formula	space group	system	method	V/N [A^3/atom]
TiTa₂Ge₂Si₄	C2	-	MACE-MPA-0 (machine-learned potential)	14.8
ZrHfSiO₆	P2	+4.5% strain applied along the [010] axis	CHGNet 0.3.0+D3(BJ) (machine-learned potential)	20.8